Computed values

## ordered Hf₀.₂₅Ti₀.₇₅O₂ (Cm, no. 8), +2.4% isotropic strain within the (001) plane
PBEsol results
computed direct gap Eg,dir: 2.458 eV